DFT results

Calculations on MgHg2Be2Te5 (#160) with DFT (r2SCAN) yield a conduction-band effective mass of 0.11 m₀.